Calculated properties

As measured, C3La2N6 (phase not stated) has a formation enthalpy of -229 kcal/mol (298 K). At the r2SCAN level, C3La2N6 (C2/c) shows an energy of formation of -0.90 eV per atom.

At the r2SCAN level, GeMo (P213) shows an energy of formation of -0.07 eV per atom.

At the PBEsol level, Au2SrZn3 (P6/mmm) shows an energy of formation of -0.43 eV per atom.

At the r2SCAN level, Fe6Ga6Zr (Immm) shows an energy of formation of -0.27 eV per atom.

According to r2SCAN, BeGeAs2 (I-42d) has an energy of formation of -0.24 eV per atom.

Measurements on RuSi2 (phase not stated) find a formation enthalpy of -16 kcal/mol (298 K). At the r2SCAN level, RuSi2 (Cmce) shows an energy of formation of -0.57 eV per atom.

According to r2SCAN+rVV10, ordered Ta0.5Nb0.5Te2 (P1) has an energy of formation of -0.48 eV per atom.

According to r2SCAN, O6Sc3Y (Ia-3) has an energy of formation of -3.83 eV per atom.